r²SCAN+rVV10 with HSE06 band edges gives a trigonal PbSb2O6(10-11)/hexagonal CdS(10-10) junction a valence offset (film less substrate) of -0.490 eV and a conduction offset (film less substrate) of 0.533 eV.
r²SCAN+rVV10 with HSE06 band edges predicts that P63mc ZnS(10-10) [4H polytype] on Pmn21 Cu2HgSiS4(010) has a valence offset (film less substrate) of -0.609 eV and a conduction offset (film less substrate) of 1.19 eV.
r²SCAN+rVV10 with HSE06 band edges gives a rhombohedral AlF3(10-14)/trigonal GeO2(10-11) junction, lattice match 3 a valence offset (film less substrate) of -3.03 eV and a conduction offset (film less substrate) of 2.28 eV.
r²SCAN+rVV10 with HSE06 band edges predicts that a cubic KBr(100)/monoclinic HfO2(11-1) junction has a valence offset (film less substrate) of 0.638 eV and a conduction offset (film less substrate) of 0.489 eV.
r²SCAN+rVV10 with HSE06 band edges gives P42/mnm NiF2(100) on C2/c GdNbO4(010) (remark: 4f levels left out) a valence offset (film less substrate) of 0.0816 eV and a conduction offset (film less substrate) of 0.883 eV.
r²SCAN+rVV10 with HSE06 band edges predicts that Fdd2 Sr3As4(110) on P-4m2 InGaAs2(001) [zincblende (100)] has a valence offset (film less substrate) of -0.826 eV and a conduction offset (film less substrate) of -0.255 eV.
r²SCAN+rVV10 with HSE06 band edges predicts that Pnma CaZrO3(001) on I-42d CuInS2(110), fit 2 has a valence offset (film less substrate) of -2.45 eV and a conduction offset (film less substrate) of 1.99 eV.
r²SCAN+rVV10 with HSE06 band edges predicts that a cubic KCl(100)/hexagonal BN(0001) junction has a valence offset (film less substrate) of -0.360 eV and a conduction offset (film less substrate) of 0.717 eV.
r²SCAN+rVV10 with HSE06 band edges gives Pnma BaCl2(001) on P63mc CdS(10-10) a valence offset (film less substrate) of -1.61 eV and a conduction offset (film less substrate) of 2.45 eV.
r²SCAN+rVV10 with HSE06 band edges gives a cubic CaF2(111)/tetragonal HfSiO4(100) junction a valence offset (film less substrate) of -1.19 eV and a conduction offset (film less substrate) of 1.01 eV.
r²SCAN+rVV10 with HSE06 band edges predicts that a cubic BaO(100)/hexagonal CaP(10-10) junction has a valence offset (film less substrate) of -2.56 eV and a conduction offset (film less substrate) of -0.364 eV.
r²SCAN+rVV10 with HSE06 band edges gives a trigonal Mg3Sb2(0001)/hexagonal K3Bi(10-10) junction, lattice match 2 a valence offset (film less substrate) of -0.656 eV and a conduction offset (film less substrate) of -0.308 eV.
r²SCAN+rVV10 with HSE06 band edges predicts that a rhombohedral RbLuO2(10-14)/rhombohedral RbTmS2(10-14) junction (remark: 4f levels left out) has a valence offset (film less substrate) of -0.594 eV and a conduction offset (film less substrate) of 1.39 eV.
r²SCAN+rVV10 with HSE06 band edges predicts that F-43m AlSb(110) on F-43m BeSe(110) has a valence offset (film less substrate) of 1.07 eV and a conduction offset (film less substrate) of -0.711 eV.
r²SCAN+rVV10 with HSE06 band edges gives a cubic LaAlO3(110)/orthorhombic NdGaO3(100) junction (remark: 4f levels left out) a valence offset (film less substrate) of 0.190 eV and a conduction offset (film less substrate) of -0.616 eV.
r²SCAN+rVV10 with HSE06 band edges predicts that P63mc GaN(10-10) on R-3m MgCN2(01-12) has a valence offset (film less substrate) of 0.668 eV and a conduction offset (film less substrate) of -1.16 eV.